DFT results

## monoclinic Ge₃AsTe₆ in P2₁/m
r²SCAN+rVV10 results
mean Bader basin volume V_Bader of Ge: 19.9 Å³
mean Bader basin volume V_Bader of As: 24.3 Å³
mean Bader basin volume V_Bader of Te: 34.1 Å³

## AgZn6Al in P4/mmm
r2SCAN results
bulk modulus: 92 GPa

## monoclinic PbZnCo₂F₈ in P2/m
r²SCAN+U results
formation energy from the elements: -2.40 eV/atom

## La2YPdPt2Sn3 in Amm2, 119Sn Mössbauer spectrum
r2SCAN results
average isomer shift relative to CaSnO₃ or SnO₂: 1.82 mm/s

## orthorhombic ZnNiVO₄ in Imma
r²SCAN+U results
magnetisation μ0M: 0.48 T

## CsSnIBr2 in P4/mmm
r²SCAN+rVV10 results
average electron effective mass: 0.11 m_e

## orthorhombic RbLuSiS₄ in Pnma
r²SCAN+SOC results
valence-band spin splitting Δv: 0.00 meV
coefficient α of the SOC-induced valence-band spin splitting: 0.00 eV Å
CB spin splitting: 0.00 meV
CB spin-splitting coefficient α: 0.00 eV Å

## tetragonal SnSb₄O₁₂ in I4/mmm
r2SCAN results
per-atom electron population of the occupied Sn(5s) states: 0.7
centre of gravity of the occupied Sn 5s states with respect to the top of the valence band: -6.99 eV
per-atom electron population of the occupied Sn(5p) states: 0.9
centre of gravity of the occupied Sn 5p states with respect to the top of the valence band: -4.23 eV
per-atom electron population of the occupied Sb(5s) states: 0.7
centre of gravity of the occupied Sb 5s states with respect to the top of the valence band: -8.44 eV

## La3YCu4 in P4/mmm
r2SCAN results
La 5d contribution to N(EF) in states per eV per La atom: 0.94
La 4f contribution to N(EF) in states per eV per La atom: 0.12
Y 4d contribution to N(EF) in states per eV per Y atom: 0.77
Cu 3d contribution to N(EF) in states per eV per Cu atom: 0.11

## tetragonal Y₂MgPt₃Si₄ in P4̄m2
r2SCAN results
remark: metallic, and in good metals electrons carry most of the heat
B/G ratio: 2.48
longitudinal speed of sound: 5.03 km s⁻¹
shear sound velocity: 2.58 km s⁻¹
Debye-averaged speed of sound: 2.88 km s⁻¹
θ_Debye: 330 K
theoretical minimum κL: 0.84 W/(m·K)

## monoclinic FeTaTe₃ in P2₁/m
r²SCAN+rVV10 results
Vzz(Fe): -6.77 ×10²¹ V/m²
ηQ(Fe): 0.28
Vzz(Ta): 6.26 ×10²¹ V/m²
ηQ(Ta): 0.17
abs(CQ) for Ta: 480 MHz
highest-frequency Ta NQR line: 102 MHz

## IrP2 in P21/c
r2SCAN results
mh* (17° from c): 0.28 m_e
mh* along b: 0.29 m_e
hole mass 17° off the bc-plane normal: 1.6 m_e

## triclinic C₈H₁₅ClN₂O in P1̄
r²SCAN+rVV10 results
V/N: 8.6 Å³/atom

## monoclinic Na₂HAsO₄ in P2₁
r2SCAN results
abs(CQ) for As: 85.2 MHz
highest-frequency As NQR line: 44.2 MHz

## gunningite (ZnSO₄·H₂O)
r2SCAN results
bulk modulus: 62 GPa

## LaPaN2Te in I4mm
r2SCAN results
per-atom electron population of the occupied Te(5p) states: 4.5
centre of gravity of the occupied Te 5p states with respect to the top of the valence band: -1.77 eV

## hexagonal LiRaAs in P6₃/mmc
r²SCAN+rVV10 results
effective mass of conduction electrons within the a–b plane: 0.36 m_e
electron effective mass along c: 0.097 m_e

## TiV14W in Cmmm
r2SCAN results
mean atoms-in-molecules (AIM) charge on Ti: 0.92 e
mean atoms-in-molecules (AIM) charge on V: 0.05 e
mean atoms-in-molecules (AIM) charge on W: -1.60 e

## LuMn6Ge6 in P6/mmm
r2SCAN results
mean atoms-in-molecules (AIM) charge on Lu: 1.60 e
mean atoms-in-molecules (AIM) charge on Mn: 0.26 e
mean atoms-in-molecules (AIM) charge on Ge: -0.52 e

## Zr2O in P-31m
r2SCAN results
ρλ product along the least favorable axis: 43.6 ×10⁻¹⁶ Ω m²

## orthorhombic Sr₃Cu₄Zn₄ in Immm
r2SCAN results
elastic constant C11: 67.6 GPa
elastic constant C12: 31.6 GPa
elastic constant C13: 44.8 GPa
elastic constant C22: 82.9 GPa
elastic constant C23: 51.2 GPa
elastic constant C33: 75.3 GPa

## rhombohedral Au₂SnAs in R3̄m
r2SCAN results
optical reflectivity R at 450 nm: 79 %
optical reflectivity R at 550 nm: 79 %
optical reflectivity R at 633 nm: 80 %
optical reflectivity R at 650 nm: 81 %

## orthorhombic RbMoO₂(AsO₄) in Fddd
r²SCAN shifted to the HSE06 gap results
photon energy at which the direct absorption coefficient reaches 1 μm⁻¹: 4.56 eV
calculated onset energy in excess of the band gap Eg: 0.36 eV
photon energy at which the direct absorption coefficient reaches 10 μm⁻¹: 5.12 eV
direct absorption coefficient at 589 nm: 0.00 per μm
maximum theoretical PV efficiency for a 0.5-micrometer-thick absorber (direct absorption only): 0.0 %

## trigonal Ba₂LaS₃ in P3̄m1
r²SCAN+rVV10 results
optical reflectivity R at 450 nm: 11 %
optical reflectivity R at 550 nm: 5 %
optical reflectivity R at 633 nm: 10 %
optical reflectivity R at 650 nm: 11 %